First-principles data

third stable intermediate on the aqueous OH⁻ pathway for Si-N bond breaking in SiF3-NHSi(NH2)3 as a cluster model of silicon nitride, 3 further explicit waters, etchant at 1 mol/L, associative path; at this point: adduct by ωB97M-V/SMD//B3LYP-D4 => Si-N Wiberg bond order (bond to the leaving group) 0.36, partial charge on the central Si from IAO population analysis 1.95 e, IAO partial charge of the leaving nitrogen atom -0.95 e, Wiberg index of the Si–O bond just formed 0.94
ordered Hf0.5Zr0.5O2 (space group Pc), H interstitial paired with a missing O atom, on the O site with 1 Hf + 2 Zr neighbours at a mean 2.11 Å, net spin 0 μB at charge +1 and 1 μB at charge 0 by r²SCAN (remark: one charge is never the lowest (negative U); from an extrapolated curve; such values missed their lab check) => reorganization energy in charge state 0, from the optimized geometry of charge state +1 0.69 eV, dimensionless Huang–Rhys coupling constant S for the defect relaxing in charge state 0 from its charge +1 geometry 18
polar orthorhombic (Pca21) Hf0.5Zr0.5O2 with Y on 6.25% of the cation sites and Ta on 6.25% of the cation sites, (001) film at 0% biaxial strain, one quasi-random Hf14Zr14Y2Ta2O64 cell, uniform polarization reversal through the tetragonal structure by PBEsol (remark: the same calculation in r2SCAN+rVV10 missed its lab check; real films switch at far lower fields) => intrinsic Ec from the steepest slope of the path (forward) 13.7 MV/cm, intrinsic coercive field for backward switching, from the steepest slope of the energy path 11.7 MV/cm
Si0.5Ge0.5(001)-(2×1) at the Si in-plane lattice parameter (ε = −2.0%), otherwise clean, reaction SiHCl* → SiCl* + H* (decomposition of an adsorbed fragment; the group's H moves to a surface Ge atom that is bonded to its site) bridging neighbouring atoms of two dimers in one row (Si and Si), 2.36 nm² cell by r2SCAN+rVV10 (remark: one random arrangement of the alloy; the reference surface relaxed to a lower form) => change in activation barrier due to zero-point energy -0.09 eV, ΔE_ZPE of the reaction -0.03 eV
activated complex through which HfH3F and SiH4 exchange ligands in the gas phase to form HfH4 and SiH3F, singlet path by ωB97X-D3(BJ) => imag. freq. (abs. value) 141 cm^-1, length of the additional Hf-Si bond between the two reactants 3.09 Å, Hf-Si Mayer bond order (extra bond between the reactants) 0.20, Hirshfeld partial charge summed over the first reactant's atoms 0.01 e
bare β-Si3N4(0001), F atom (bonded to C; one of 6 alike) of intact adsorbed hexafluoroacetylacetone (enol), coverage 0.67 per nm² by r2SCAN+rVV10 (remark: the surface is metastable, as it has a lower form; at best metastable, as a reacted form is lower) => length of the F–C bond 1.34 Å, vertical position with respect to the top non-H surface atom prior to adsorption 2.0 Å
gaseous MoMeF5, name: pentafluoro(methyl)molybdenum by binary-encounter-Bethe (BEB) theory on G0W0 levels//ωB97X-D3(BJ) (remark: not checked against measurements) => Maxwell-averaged electron ionisation rate coefficient ⟨σv⟩ at Te = 2 eV 5.4e-17 m³/s, Maxwell-averaged electron ionisation rate coefficient ⟨σv⟩ at Te = 3 eV 7.7e-16 m³/s, Maxwell-averaged electron ionisation rate coefficient ⟨σv⟩ at Te = 5 eV 8e-15 m³/s, Maxwell-averaged electron ionisation rate coefficient ⟨σv⟩ at Te = 10 eV 5.9e-14 m³/s
the reaction SiH3N(CH3)2* → N(CH3)2* + SiH3* on Co/Si-terminated CoSi(100) precovered with 13.7 Si per nm², 1.17 nm² cell by harmonic transition-state theory on rev-vdW-DF2 (remark: this method missed its lab check on clean surfaces' barriers; may be too fast, as any rise to the separated fragments isn't counted) => base-10 logarithm of the forward reaction rate constant in s⁻¹ at 200 °C 8.1, base-10 logarithm of the forward reaction rate constant in s⁻¹ at 300 °C 8.9, base-10 logarithm of the forward reaction rate constant in s⁻¹ at 400 °C 9.4, base-10 logarithm of the reactive sticking coefficient at 300 °C -1.2